Computed values

triclinic Cu21OTe16 [P1] by r2SCAN, from the optical spectrum → plasma energy of the free electrons 2.06 eV
Pb2La2O7 [Fd-3m] by r2SCAN meta-GGA → volume 15 Å³/atom
hexagonal HfSc2B6 [P6/mmm] by r2SCAN meta-GGA → shear modulus 221 GPa, Young's modulus 493 GPa
monoclinic Ga4Na3CsSb16 [P21/m] by r2SCAN+rVV10 → energy of formation -0.2 eV/atom
orthorhombic Nb2Ni4O9 [Pbcn] by r2SCAN+U → net moment 0.0 μB/atom
triclinic Hf2Mg2OHF13 [P1] by r2SCAN+rVV10 → energy of formation -3.4 eV/atom
Ba2HfTaO6 [Fm-3m], (110) surface by r2SCAN+rVV10 → work function 3.7 eV
tetragonal Cu2BaO2 [I41/amd], temperature: 900, bands: hse06, carriers: electrons, doping: 19 by AMSET without the carriers' screening of phonons (r2SCAN's bands fitted to HSE06's, with spin-orbit coupling) → mobility of electrons at 900 K by AMSET 8 cm²/(V s), mobility of electrons at 900 K by AMSET along the second-best axis 10 cm²/(V s), share of polar phonons in the pure crystal's scattering of electrons at 900 K 99 %, rate at which polar phonons scatter electrons in the pure crystal at 900 K 510.5 per ps, mobility with 10¹⁹ electrons per cm³ at 900 K by AMSET 8 cm²/(V s), conductivity with 10¹⁹ electrons per cm³ at 900 K by AMSET 13 S/cm